formula & system & method & remark & result \\
\hline
V_O + N near the interface of a-Al2O3 on a-InGa3Zn2O8 & 1.1 Å from interface 1 on the amorphous InGa3Zn2O8 side & HISS & one site in one model; a metastable level in HSE06; the glass itself may hold the carrier; includes a wider rearrangement of the stack; the same calculation in HSE06 missed its lab check & thermodynamic transition level ε(+2/+1) relative to the valence band maximum of amorphous InGa3Zn2O8 3.10 eV \\
an O vacancy with added H near the interface of amorphous HfO2 on amorphous InGa3Zn2O8 & 0.7 Å into the amorphous InGa3Zn2O8 from interface 1 & HISS & one site in one model; the passivant doesn't stay bonded at the defect; its depth differs with its charge; the same calculation in HSE06 missed its lab check & thermodynamic transition level ε(+3/+1) relative to the valence band maximum of amorphous InGa3Zn2O8 3.74 eV \\